First-principles data

formula & symmetry & case & method & isomer shift at Sb nuclei (InSb standard) [mm/s] & Mössbauer quadrupole coupling of antimony [mm/s] & zz component of the Sb electric-field-gradient tensor in its principal axis system [×10²¹ V/m²] & Sb quadrupolar asymmetry parameter η_Q \\
\hline
LaSbTe & Pnma & Sb-121 Moessbauer spectrometry & r2SCAN+rVV10 & -1.16 & 18.03 & -41.1 & 0.25 \\
MnNiSbO6 & P-31c & Sb-121 Moessbauer spectrometry & DFT-r2SCAN & 7.65 & -2.78 & 6.34 & 0.00 \\